Computed values

compound  symmetry  case  theory  largest lasting moment of a d shell in the paramagnet [μB]  largest instantaneous moment of a d shell [μB]  mass enhancement of the quasiparticles
Pt7Pd  Fm-3m  under biaxial strain of +0.75% in the (001) plane  PBEsol+DMFT  0.103  0.762  1.020
ordered Zr1.5Ti0.5InC  P3m1  -  PBEsol+DMFT  0.041  1.548  1.034
Ti2MnFe  P4/mmm  P4/mmm ordered phase, 67% dissimilar pairs  PBEsol+DMFT  0.388  1.904  1.377
WTi2IrO8  Cmm2  uniaxial strain ∥ [001]: -1.5%  PBEsol+DMFT  0.065  1.192  1.028
TaMoCo3Al3  Pmm2  -  PBEsol+DMFT  0.661  1.772  1.550
Lu3IrCo2  P-3m1  on the lattice of Sc3IrCo2  PBEsol+DMFT  0.323  1.429  1.494
TaTiCo2  P4/mmm  uniaxial strain ∥ [001]: -3%  PBEsol+DMFT  0.371  1.616  1.467
RhPd3  Pmmm  -  PBEsol+DMFT  0.384  1.325  1.316